Computed values

SrV2O6 (strontium metavanadate) (space group #12)
functional: evGW0@r²SCAN
calculated band gap: 4.64 eV

Ti6C2NO3 (space group C2/m)
functional: hybrid DFT (HSE06)
density of states within about 0.4 eV of the Fermi level: 0.312 states/eV per atom

LaRhSb2 (space group #129), (101) face, 12.0 Å slab
functional: HSEsol
work function: 4.19 eV

MoNi5 (space group #189), Mo-site vanadium, 1/6 substitution
functional: DFT (r2SCAN)
density of states within about 0.4 eV of the Fermi level: 1.096 states/eV per atom

Ca2FeReO6 (space group #14), (010) face, 8.3 Å slab
functional: DFT (LDA)
remark: doubtful
net magnetic moment: 0.31 μB per atom

Mg2ZnHg7S6Se4 (space group #5)
functional: DFT (r2SCAN)
volume: 26.0 Å³ per atom

Sb6Se6TeS2 (space group Cm)
functional: HSE06+D3
density: 5.625 g/cm³
mean distance to the nearest neighbour: 2.690 Å
lattice constant a: 6.948 Å
lattice constant b: 12.04 Å
lattice constant c: 10.12 Å
β of the conventional cell: 103.1 °

Ca3CrN3 (space group #63), (001) face, 12.5 Å slab
functional: r²SCAN+rVV10
remark: doubtful
ionization potential: 3.15 eV

Ti3Ta2Nb2Ru7 (space group #6), neutral Ta vacancy (site 1 of 2), supercell size: 28 atoms
functional: r²SCAN+D3(BJ)-ATM
density of states within about 0.4 eV of the Fermi level: 0.586 states/eV per atom

TlI3 (thallium triiodide) (space group #62), (001) face, 19.1 Å slab
functional: optPBE-vdW
remark: doubtful: it includes the strain energy of another functional's geometry
surface energy: 0.18 J/m²

Ni4Au3In2 (space group C2/m)
functional: SOGGA
formation energy: -0.09 eV per atom

Sc2HfGa (space group #123), (110) face, 4.5 Å slab
functional: HSE12s
work function: 3.65 eV

Mg2ScZn (space group #99), (110) face, 8.9 Å slab
functional: hybrid DFT (HSE06)
remark: doubtful
density of states within about 0.2 eV of the Fermi level: 0.546 states/eV per atom

Ta3W2Mo (space group Pm), neutral Ta vacancy (next to 5 Ta and 3 W), 36-atom cell
functional: hybrid DFT (HSE06)
density of states within about 0.4 eV of the Fermi level: 0.634 states/eV per atom

Ba2CaSnSe4 (space group #10), Sn-site In, 1/4 substitution
functional: DFT-PBEsol
net spin moment of the cell: 0.957 μB
largest spin moment on one atom: 0.287 μB

Zr4CN3 (space group #2), C-site Cl, 1/4 substitution
functional: hybrid DFT (HSE06)
density of states within about 0.4 eV of the Fermi level: 0.264 states/eV per atom

Ti2V10CrMo3 (space group #47)
functional: DFT-PBEsol
volume: 13.6 Å³ per atom

Nb3Al2C (space group #213), Nb-site Cr, 1/24 substitution
functional: hybrid DFT (HSE06)
remark: doubtful: it includes the strain energy of another functional's geometry
substitution energy: 1.66 eV

sinoite (disilicon dinitride oxide), Si-site Rh, 1/12 substitution
functional: AM05
net spin moment of the cell: 1 μB
largest spin moment on one atom: 0.389 μB

Mg5Zn (space group #47), Zn-site Al, 1/12 substitution
functional: hybrid DFT (HSE06)
substitution energy: 0.20 eV

Rb2PuO2Br4 (space group C2/m)
functional: DFT-PBEsol
volume: 30.4 Å³ per atom

MgSc3In2, (10-10) film, about 9 Å thick ({211} on the underlying cubic axes), with Al for the outermost In
functional: HSEsol
density of states within about 0.2 eV of the Fermi level: 0.735 states/eV per atom

MnGa2O4 (space group I-4), Au substituting for Mn, 1 in 5
functional: r²SCAN+rVV10
net spin moment of the cell: 19 μB
largest spin moment on one atom: 4.200 μB

B2 NiAl (space group Pm-3m), Si substituting for Ni, 1 in 16
functional: DFT (r2SCAN)
substitution energy: 2.22 eV